{"compound": "CaF2", "space_group": "Fm-3m", "system": "interstitial Pt", "method": "r²SCAN", "Pt–F nearest-neighbour bond length for charge +1 [Å]": 2.25, "Pt–F nearest-neighbour bond length for charge 0 [Å]": 2.00, "Pt–Ca nearest-neighbour bond length for charge -2 [Å]": 2.51}